Computed values

[HSE06] wurtzite GaN (P63mc), vacancy of Ga next to a vacancy of N, charge +3, spin 3/2, about Cs symmetry, nucleus: Ga with 4 N at 1.93 to 1.94 Å, 1.93 Å from the atom with the most spin (remark: a state with opposed spins is lower; the ground state is unsure): nuclear quadrupole coupling constant (NQCC) of gallium-69 = -6.19 MHz, η_EFG = 0.05, N↑ − N↓ in the atom's Voronoi cell = -0.004 electrons, integrated s spin density inside the atomic PAW sphere = -0.006 electrons, p-projected spin magnetization within the atom's PAW sphere = -0.011 electrons, atomic d spin population ρ_d (PAW sphere) = 0.010 electrons
[DD-PBE0 on HSE06 geometries] beta-Ga2O3 (No. 12), Ge_Ga-V_Ga, charge 0, spin 1, on the Ga site with 4 O at a mean 1.84 Å and the Ga site with 4 O at a mean 1.84 Å, about C2h symmetry, nucleus: Ga with 6 O at 1.92 to 2.11 Å, 3.47 Å from the atom with the most spin, mean of 2 alike: nuclear quadrupole coupling constant (NQCC) of gallium-69 = 13.0 MHz, N↑ − N↓ in the atom's Voronoi cell = -0.001 electrons